The removal of one surface atom as SiCl2(g) on Si(110) with one H on every top Si atom after H→Cl exchange of 9.6 per nm² (1.25 nm² cell) was studied in rev-vdW-DF2//r2SCAN+rVV10 (remark: not checked against measurements; an upper bound), where its removal energy (at the easiest site found, with any ligands taken from the surface) equals 2.68 eV.
Within rev-vdW-DF2//r2SCAN+rVV10, the removal of one surface atom as ZnF2(g) on initially bare amorphous InGaZnO4, after replacing 6.0 O per nm² by 2 F each (1.16 nm² cell) (remark: not checked against measurements; an upper bound; one patch of a glass that a learned potential made) is found to have a removal energy (at the easiest site found, with any ligands taken from the surface) of 2.93 eV.
The removal of one surface atom as AlF3(g) on fluorinated α-Al$_2$O$_3$ (0001) slab, 15.3 bridging F per nm², 2.2 O per nm² replaced by 2 F each (1.37 nm² cell) was studied in RPBE//r2SCAN+rVV10 (remark: not checked against measurements; a rebuilt layer, which a real surface needn't reach; an upper bound), where its removal energy (at the easiest site found, with any ligands taken from the surface) equals 1.85 eV.
Within rev-vdW-DF2//r2SCAN+rVV10, the removal of one surface atom as NH3(g) on HF-adsorbed β-Si$_3$N$_4$(0001) (1.3 HF per nm², starting termination 6.0 F and 6.0 NH per nm²) (1.50 nm² cell) (remark: not checked against measurements; a rebuilt layer, which a real surface needn't reach; an upper bound) is found to have a removal energy (at the easiest site found, with any ligands taken from the surface) of 1.02 eV.
Within r2SCAN+rVV10, the removal of one surface atom as NH3(g) on initially unpassivated TiN(100) with hydrogen adsorbed to an areal density of 8.4 atoms/nm² (0.71 nm² cell) (remark: not checked against measurements; a rebuilt layer, which a real surface needn't reach; an upper bound) is found to have a removal energy (at the easiest site found, with any ligands taken from the surface) of 1.49 eV.
Within r2SCAN+rVV10, the removal of one surface atom as SiF(g) on initially bare Si0.5Ge0.5(100), with buckled dimers (p(2×2)), after adsorbing 0.8 HF per nm² (1.23 nm² cell) (remark: not checked against measurements; an upper bound; one random arrangement of the alloy) is found to have a removal energy (at the easiest site found, with any ligands taken from the surface) of 5.60 eV.
The removal of one surface atom as H2O(g) on hydroxyl-terminated MgO(111) slab (13.1 bridging OH/nm²) that has adsorbed 6.6 HF/nm² (0.92 nm² cell) was studied in HSE06//r2SCAN+rVV10 (remark: not checked against measurements; a rebuilt layer, which a real surface needn't reach; an upper bound), where its removal energy (at the easiest site found, with any ligands taken from the surface) equals 0.61 eV.
The removal of one surface atom as CuF(g) on initially clean Cu(110) after adsorption of 5.6 F atoms per nm² (0.72 nm² cell) was studied in RPBE//r2SCAN+rVV10 (remark: not checked against measurements; an upper bound), where its removal energy (at the easiest site found, with any ligands taken from the surface) equals 2.81 eV.
The removal of one surface atom as H2O(g) on α-quartz SiO$_2$(0001) with an initial geminal silanol density of 9.7 OH nm⁻², following HCl adsorption at 1.4 nm⁻² (1.44 nm² cell) was studied in r2SCAN+rVV10 (remark: not checked against measurements; an upper bound), where its removal energy (at the easiest site found, with any ligands taken from the surface) equals 0.85 eV.
The removal of one surface atom as AuBr(g) on initially clean Au(100) after adsorption of 0.7 Br atoms per nm² (1.34 nm² cell) was studied in rev-vdW-DF2//r2SCAN+rVV10 (remark: not checked against measurements; an upper bound), where its removal energy (at the easiest site found, with any ligands taken from the surface) equals 3.47 eV.
The removal of one surface atom as In(g) on initially bare InP(110), after adsorbing 4.1 F per nm² (1.47 nm² cell) was studied in HSE06//r2SCAN+rVV10 (remark: not checked against measurements; a rebuilt layer, which a real surface needn't reach; an upper bound), where its removal energy (at the easiest site found, with any ligands taken from the surface) equals 4.99 eV.
The removal of one surface atom as SO(g) on O-adsorbed monolayer MoS$_2$ at a coverage of 0.7 O nm⁻² (1.40 nm² cell) was studied in RPBE//r2SCAN+rVV10 (remark: not checked against measurements; an upper bound), where its removal energy (at the easiest site found, with any ligands taken from the surface) equals 2.60 eV.
Within HSE06//r2SCAN+rVV10, the removal of one surface atom as GeO(g) on initially bare Ge(100), with buckled dimers (p(2×2)), after adsorbing 0.8 O per nm² (1.28 nm² cell) (remark: not checked against measurements; a rebuilt layer, which a real surface needn't reach; an upper bound) is found to have a removal energy (at the easiest site found, with any ligands taken from the surface) of 3.31 eV.
Within rev-vdW-DF2//r2SCAN+rVV10, the removal of one surface atom as MoF4(g) on initially clean Mo(100) after adsorption of 15.2 F atoms per nm² (0.79 nm² cell) (remark: not checked against measurements; an upper bound; r2SCAN+rVV10's magnetism here may be an artefact) is found to have a removal energy (at the easiest site found, with any ligands taken from the surface) of 4.46 eV.
The removal of one surface atom as AlCl3(g) on initially unpassivated RuAl(110) with chlorine adsorbed to an areal density of 16.0 atoms/nm² (1.00 nm² cell) was studied in rev-vdW-DF2//r2SCAN+rVV10 (remark: not checked against measurements; a rebuilt layer, which a real surface needn't reach; an upper bound; r2SCAN+rVV10's magnetism here may be an artefact), where its removal energy (at the easiest site found, with any ligands taken from the surface) equals 0.56 eV.
Within r2SCAN+rVV10, the removal of one surface atom as H2O(g) on bixbyite-type Y$_2$O$_3$(111) with 3.1 HF per nm² adsorbed on the clean surface (1.94 nm² cell) (remark: not checked against measurements; an upper bound) is found to have a removal energy (at the easiest site found, with any ligands taken from the surface) of 1.75 eV.
The removal of one surface atom as Ni(g) on initially unpassivated NiAl(110) with hydrogen adsorbed to an areal density of 26.0 atoms/nm² (0.92 nm² cell) was studied in rev-vdW-DF2//r2SCAN+rVV10 (remark: not checked against measurements; a rebuilt layer, which a real surface needn't reach; an upper bound), where its removal energy (at the easiest site found, with any ligands taken from the surface) equals 5.49 eV.
The removal of one surface atom as H2O(g) on initially clean monoclinic HfO$_2$($\bar{1}$11) with 5.3 HBr per nm² adsorbed (1.31 nm² cell) was studied in RPBE//r2SCAN+rVV10 (remark: not checked against measurements; a rebuilt layer, which a real surface needn't reach; an upper bound), where its removal energy (at the easiest site found, with any ligands taken from the surface) equals 0.59 eV.
Within RPBE//r2SCAN+rVV10, the removal of one surface atom as IrF4(g) on initially clean Ir(111) after adsorption of 5.2 F atoms per nm² (0.76 nm² cell) (remark: not checked against measurements; an upper bound) is found to have a removal energy (at the easiest site found, with any ligands taken from the surface) of 3.61 eV.
Within rev-vdW-DF2//r2SCAN+rVV10, the removal of one surface atom as GaF3(g) on rearranged form of bare β-Ga2O3(010), after adsorbing 15.3 HF per nm² (1.37 nm² cell) (remark: not checked against measurements; a rebuilt layer, which a real surface needn't reach; an upper bound) is found to have a removal energy (at the easiest site found, with any ligands taken from the surface) of 2.36 eV.
The removal of one surface atom as SnF4(g) on fluorinated (110) face of rutile-phase SnO$_2$ carrying 4.7 terminal and 4.7 bridging fluorine atoms per square nanometer, after exchange of 1.6 oxygen atoms per square nanometer for 2 F apiece (1.29 nm² cell) was studied in HSE06//r2SCAN+rVV10 (remark: not checked against measurements; a rebuilt layer, which a real surface needn't reach; an upper bound; sensitive to the slab's thickness), where its removal energy (at the easiest site found, with any ligands taken from the surface) equals 2.20 eV.
The removal of one surface atom as GaCl(g) on initially unpassivated GaAs(110) with chlorine adsorbed to an areal density of 4.4 atoms/nm² (1.35 nm² cell) was studied in HSE06//r2SCAN+rVV10 (remark: not checked against measurements; a rebuilt layer, which a real surface needn't reach; an upper bound), where its removal energy (at the easiest site found, with any ligands taken from the surface) equals 3.28 eV.
Within rev-vdW-DF2//r2SCAN+rVV10, the removal of one surface atom as AlCl(g) on initially clean Al(111) after adsorption of 10.9 Cl atoms per nm² (0.83 nm² cell) (remark: not checked against measurements; a rebuilt layer, which a real surface needn't reach; an upper bound) is found to have a removal energy (at the easiest site found, with any ligands taken from the surface) of 2.00 eV.
The removal of one surface atom as TiF4(g) on TiO$_2$(110) (rutile, initially clean) following 1:2 O-to-F exchange of 7.8 O/nm² (1.15 nm² cell) was studied in rev-vdW-DF2//r2SCAN+rVV10 (remark: not checked against measurements; a rebuilt layer, which a real surface needn't reach; an upper bound; sensitive to the slab's thickness), where its removal energy (at the easiest site found, with any ligands taken from the surface) equals 3.20 eV.